First-principles data

K3Cd2SbO6 in C2/m
functional: r²SCAN
electron density of states mass: 0.35 m_e
effective density of conduction states at 300 K: 5.2e+18 per cm³
distance to the next conduction band: 3.43 eV
hole mass: 4.2 m_e
hole density of states mass: 8.8 m_e
effective density of valence states at 300 K: 6.6e+20 per cm³

Sr2CoCmO6 in P-1
functional: r²SCAN+U
electron density of states mass: 1.2 m_e
effective density of conduction states at 300 K: 3.2e+19 per cm³
distance to the next conduction band of its spin: 0.10 eV
hole mass: 1.0 m_e
hole density of states mass: 2.3 m_e
effective density of valence states at 300 K: 8.6e+19 per cm³

MnSn2O6 in P42/mnm
functional: r²SCAN+U
electron density of states mass: 2.1 m_e
effective density of conduction states at 300 K: 7.9e+19 per cm³
distance to the next conduction band of its spin: 0.00 eV
distance to the conduction bottom of the other spin: 1.01 eV
hole mass: 1.6 m_e
hole density of states mass: 1.0 m_e

double perovskite Ba2GdNbO6 in I4/m
functional: r²SCAN
electron density of states mass: 1.9 m_e
effective density of conduction states at 300 K: 6.8e+19 per cm³
distance to the next conduction band of its spin: 0.00 eV
distance to the conduction bottom of the other spin: 0.15 eV
hole mass: 1.6 m_e
hole density of states mass: 2.7 m_e

MgSO3 in Pnma
functional: r²SCAN
electron density of states mass: 1.6 m_e
effective density of conduction states at 300 K: 5.1e+19 per cm³
distance to the next conduction band: 0.44 eV
hole mass: 7.0 m_e
hole density of states mass: 16 m_e
effective density of valence states at 300 K: 1.5e+21 per cm³

C5H12ClNO in P21/c
functional: r²SCAN+rVV10
electron density of states mass: 3.9 m_e
effective density of conduction states at 300 K: 1.9e+20 per cm³
distance to the next conduction band: 0.08 eV
hole mass: 7.1 m_e
hole density of states mass: 11 m_e
effective density of valence states at 300 K: 9.6e+20 per cm³

ordered Ba0.75Sr0.25F2 in I4/mmm
functional: r²SCAN
electron density of states mass: 0.58 m_e
effective density of conduction states at 300 K: 1.1e+19 per cm³
distance to the next conduction band: 0.41 eV
hole mass: 5.0 m_e
hole density of states mass: 14 m_e
effective density of valence states at 300 K: 1.3e+21 per cm³

FeTiO3 in Cmcm
functional: r²SCAN+U
electron density of states mass: 2.9 m_e
effective density of conduction states at 300 K: 1.3e+20 per cm³
distance to the next conduction band of its spin: 0.03 eV
hole mass: 26 m_e
hole density of states mass: 22 m_e
effective density of valence states at 300 K: 2.5e+21 per cm³